DFT results

harmonic transition-state theory on rev-vdW-DF2 predicts that the reaction Ru(acac)2(CO)2* → Ru(acac)(CO)2* + acac* on Ru(0001) precovered with 1.3 acac per nm² (1.59 nm² cell, acac: acetylacetonate) (remark: this method missed its lab check on clean surfaces' barriers; the barrier may be too high, as the path starts above the reactants' lowest state; the saddle is mainly another motion than the bond's breaking; may be too fast, as any rise to the separated fragments isn't counted) has a log10(kf/s⁻¹) at 200 °C of 1.8, a log10(kf/s⁻¹) at 300 °C of 3.9 and a log10(kf/s⁻¹) at 400 °C of 5.4.

r2SCAN with HSE06 band edges gives the point defect O_{P} in zinc-blende BP (remark: a lower state may be missing; a charge may not be stable; this method missed its lab check) a q_min (lowest stable charge state) of -1 e.

B2GP-PLYP-D3(BJ)//ωB97X-D3(BJ) predicts that gaseous TiCl3(NHMe) (name: trichloro(methylamido)titanium) (remark: not checked against measurements; the ion is at best metastable) has an adiabatic ionization potential of 9.16 eV.

transition-state theory on optB88-vdW//r2SCAN+rVV10 (no better than guessing on published processes) predicts that the initial uptake of RuO4 after the inhibitor ethanethiol (100 Pa; a full layer wherever it stays) on clean TiN(100) vs. amorphous Si3N4 (4.3 NH2/nm², 4.3 NH/nm²) (precursor pressure of 10 Pa) (remark: r2SCAN+rVV10 missed its lab check on sticking probabilities; first steps on ideal surfaces, not a film's selectivity; one patch of a glass that a learned potential made; the slab has a lower form; this approach missed its lab check on selectivity; uptake on TiN(100) is rough) has a log10(rate on TiN(100) / rate on Si3N4) at 150 °C of 7.9 and a log10(rate on TiN(100) / rate on Si3N4) at 250 °C of 7.3.

r2SCAN predicts that the H_{i}–Au_{Si} pair in Si (spin-polarized, total moment 1 μB at charge state -1 and 0 μB at charge state -2) (remark: one charge would lose its carrier to a band; such energies were too low in their lab check) has a vertical optical emission energy, defect to valence band, charge -2 before capture of 0.73 eV.

r2SCAN gives polar orthorhombic (Pca21) ZrO2 with Sc on 3.12% of the cation sites and Cl on 1.56% of the anion sites (mechanically free, single Zr31ScO63Cl SQS, monodomain, long axis as 1, polarization as 3, sign of P taken from the fluorite reference) (remark: not checked against measurements) an elastic modulus C44 of 83 GPa, an elastic modulus C55 of 80 GPa and an elastic modulus C66 of 117 GPa.

HSE06 on r2SCAN+rVV10 geometries gives the ferroelectric orthorhombic phase of HfO2 with 6.25% Ce on cation sites, the dopants filling neighbouring cation layers perpendicular to [010] one after another (Hf30Ce2O64 supercell, cell shape and volume relaxed to zero stress) (remark: not checked against measurements) a calculated Eg (counting any defect levels) of 4.04 eV.

rev-vdW-DF2 predicts that cyclo-CH2CH2CH2CH2CH2 adsorbed on Rh(111) (remark: this method missed its lab check) has a ΔE_ads (negative for stable adsorption) of -0.64 eV and a formation energy relative to CH4(g) and H2(g) of 2.82 eV.

HSE06 on r2SCAN geometries gives an O atom (bonded to 1 In and 3 Zn; 3.27 Å from the defect) at an O vacancy (charge +2; the missing O was bonded to 4 Zn; nearest metals Zn at 2.1 Å, Zn at 2.5 Å, Zn at 2.6 Å, Zn at 2.7 Å and Zn at 3.7 Å) in amorphous In-Zn oxide (In:Zn = 1:5) (remark: such values missed their lab check; a learned potential made the glass; includes a lasting rearrangement of the glass) a ¹⁷O C_Q of 3.48 MHz.

r2SCAN-D4/SMD//B3LYP-D4 gives the aqueous cleavage of the Si-O bond of Si(OH)2F-OSi(OH)3 (a cluster model of SiO2) by water (helped by H2PO4⁻) (3 further explicit waters, etchant at 1 mol/L, associative path) (remark: this method missed its lab check; the change with temperature is unreliable) a base-10 logarithm of the per-bond Eyring rate in s⁻¹ at 80 °C and an etchant concentration of 1 mol L⁻¹ of 3.8 and a base-10 logarithm of the per-bond Eyring rate in s⁻¹ at 160 °C and an etchant concentration of 1 mol L⁻¹ of 5.3.

r2SCAN predicts that an O atom (neighbours Zn at 1.96 Å (which has 4 O), Zn at 2.00 Å (5 O), In at 2.19 Å (6 O), In at 2.31 Å (6 O); H at 2.23 Å; 2.23 Å from the defect) at interstitial H (charge 0; as H on metal; nearest metals Zn at 1.7 Å, In at 2.1 Å, In at 2.5 Å, Zn at 2.9 Å and Zn at 3.0 Å) in amorphous In-Zn-O with In:Zn = 1:2 (remark: a learned potential made the glass; the structure isn't a minimum in HSE06; this form is never the stable one in HSE06) has an isotropic ¹⁷O hyperfine constant a_iso of -43.0 MHz, a ¹⁷O hyperfine principal value (smallest in magnitude) of -17.0 MHz, an intermediate-magnitude ¹⁷O A-tensor principal component of -18.0 MHz and a ¹⁷O hyperfine principal value (largest in magnitude) of -95.0 MHz.

a collision-limit estimate on PBE0-D3(BJ) predicts that the gas-phase reaction PtF → Pt + F (remark: not checked against measurements; spin-orbit coupling is treated only roughly; a ground state's spin is unsure) has a log₁₀ of the upper-bound high-pressure-limit rate coefficient in s⁻¹ at 200 °C of -16.6, a log₁₀ of the upper-bound high-pressure-limit rate coefficient in s⁻¹ at 300 °C of -11.0 and a log₁₀ of the upper-bound high-pressure-limit rate coefficient in s⁻¹ at 400 °C of -7.1.

LAK on r2SCAN geometries gives a Ga atom (neighbours O at 1.91, 1.91, 1.95, 2.00 and 2.08 Å; nearest metal Zn at 2.89 Å; 4.31 Å from the defect) at an O vacancy (charge +1; the missing O was bonded to 2 Ga and 1 Zn; nearest metals Ga at 1.7 Å, Ga at 1.8 Å, Zn at 2.2 Å, Zn at 3.0 Å and Ga at 3.0 Å) in amorphous Ga-Zn-O with Ga:Zn = 2:1 (remark: not checked against measurements; a learned potential made the glass; the isotropic part lacks core polarization; this form is never the stable one in HSE06) an a_iso for ⁶⁹Ga of 94.0 MHz, a smallest-magnitude principal value of the ⁶⁹Ga hyperfine tensor of 90.0 MHz, an intermediate-magnitude ⁶⁹Ga A-tensor principal component of 90.0 MHz and a ⁶⁹Ga hyperfine principal value (largest in magnitude) of 101 MHz.

RPBE predicts that the L12 Al3Sc(111) / 4 atomic planes of hcp Ru(0001) / L12 Al3Sc(111) junction (layers given from bottom to top, coincidence supercell of 3:13:3 surface cells, strain ≤ 1.8%, close-packed directions rotated by 16° then 16° from one crystal to the next, both leads in the same orientation) (remark: the same calculation in r2SCAN missed its lab check; an idealized interface) has a Wad of the Ru/upper Al3Sc interface of 3.28 J/m².

HSE06 predicts that the N_{i}–H_{i} pair in baddeleyite-type HfO2 (μ_tot(q = -1) = 1 μB, μ_tot(q = -2) = 0 μB, q = -2 in a metastable atomic configuration) (remark: one charge is never the lowest (negative U); the same atoms are lower as another defect; such barriers missed their lab check, and real ones can be far lower) has an Eb,n (classical, CC diagram, q = -1 before capture) of 0.19 eV and an activation barrier for capture of an electron at charge -1, Marcus model of 0.23 eV.

PBE0-D3(BJ)/SMD//B3LYP-D4 with no outer waters predicts that the aqueous conversion of [MoCl(OH)5]²⁻ (octahedral, triplet) to [MoOCl(OH)3]²⁻ (trigonal bipyramidal, triplet) (balanced by liquid water) (remark: not checked against measurements) has a ΔG°(25 °C) of 12.5 kJ/mol.

LAK on r2SCAN geometries predicts that a Zn atom (bonded to 4 O; 2.61 Å from the defect) at an O vacancy holding two H (charge +2; as one H on metal and a hydroxyl; the missing O was bonded to 2 In and 1 Ga; nearest metals Ga at 1.8 Å, In at 2.2 Å, In at 2.4 Å, Ga at 3.4 Å and Zn at 3.5 Å) in amorphous 3:1:2 indium-gallium-zinc oxide (remark: such values missed their lab check; a learned potential made the glass) has a ⁶⁷Zn NMR quadrupolar coupling parameter C_Q of 20.8 MHz.

BEEF-vdW on rev-vdW-DF2 geometries predicts that an ordered monolayer of the thiol C10H5F17S (R-SH → RS* + H*, R = 1H,1H,2H,2H-perfluorodecyl, H* on a surface anion) on α-Al2O3 (surface orientation (0001), no adsorbates) (remark: not checked against measurements; a small difference, which magnifies errors; at one density or more, a surface atom has sunk, which raises the work function, and another form may be as low) has an energy change per molecule added on taking the packing density from 2.04 to 2.56 per nm² (negative if energy is released) of -0.5 eV.

transition-state theory on ωB97M(2)//PBE0-D3(BJ) predicts that the gas-phase reaction Sn(NEtMe)4 → Sn(NHMe)(NEtMe)3 + C2H4 (remark: not checked against measurements) has a log10 of the first-order rate coefficient at the high-pressure limit, in s⁻¹, at 200 °C of -15.8, a log10 of the first-order rate coefficient at the high-pressure limit, in s⁻¹, at 300 °C of -10.7 and a log10 of the first-order rate coefficient at the high-pressure limit, in s⁻¹, at 400 °C of -7.1.

RPBE predicts that interfacial Co in the coincidence cell of Cu(111) on Ta-terminated trigonal Ta2N(0001) (areal solute density 1/0.72 nm⁻², commensurate 13:9 surface cells, θ = 13.9°, ε(Ta2N) = -1.2%, -1.2%) (remark: not checked against measurements; an idealized interface, with no sites tried inside the Ta2N) has a minimum segregation energy over all sites, relative to a substitutional site in bulk Cu (negative if bound) of -0.35 eV.

r2SCAN+rVV10 gives wurtzite AlN with O on 6.25% of the anion sites and compensating vacancies on 2.08% of the cation sites ((0001) film at 0% biaxial strain, Al47N45O3 cell) a mean net Bader charge of Al of 2.50 e, a mean net Bader charge of N of -2.50 e and a mean net Bader charge of O of -1.75 e.

r2SCAN+rVV10//rev-vdW-DF2 predicts that the reaction Mo(EtCp)2* + O* → Mo(cyclo[C(CHCH3)CHCHCHCH])(EtCp)* + OH* on Mo(110) (remark: this method puts whole depositions too far uphill) has a ΔE_rxn (species adsorbed separately) of 0.55 eV.

transition-state theory on rev-vdW-DF2//r2SCAN+rVV10 gives the etch step (*O)2ZrF2 + HCl(g) → (*O)ZrClF2···*OH (HCl adding across the Zr-O back bond; once the site has reacted with 1 HF; Zr in place of the reacting Si atom; the site also has a dative bond to *OH) on α-cristobalite SiO2(101) with 4.9 single silanols per nm² (1.63 nm² cell) (remark: r2SCAN+rVV10 missed its lab check on barriers) a log10 of the reaction rate per free site in s⁻¹ from the gas phase at 1 Torr and 250 °C of 4.5, a log10 of the reaction rate per free site in s⁻¹ from the gas phase at 1 Torr and 600 °C of 3.8, a log10 of the rate constant in s⁻¹ for reaction from the adsorbed state at 25 °C of 10.1, a log10 of the rate constant in s⁻¹ for reaction from the adsorbed state at 250 °C of 11.2 and a log10 of the rate constant in s⁻¹ for reaction from the adsorbed state at 600 °C of 11.7.

PBE0-D3(BJ) gives the gas-phase reaction Y(iPr-fmd)3 + HF → YF(iPr-fmd)2 + HiPr-fmd (iPr-fmd: N,N'-diisopropylformamidinato) (remark: not checked against measurements) a 298 K reaction enthalpy of -22.4 kJ/mol and a ΔS(298 K, 1 bar) for the reaction of 90 J/(mol K).